Compound & Symmetry & Functional & Wavelength of the reflectance dip [nm] & R at the reflectance dip [%] \\
\hline
La2PBr2 & P-3m1 & r2SCAN+rVV10 & 560 & 13 \\
ZrGeAs & Pnma & r2SCAN & 670 & 44 \\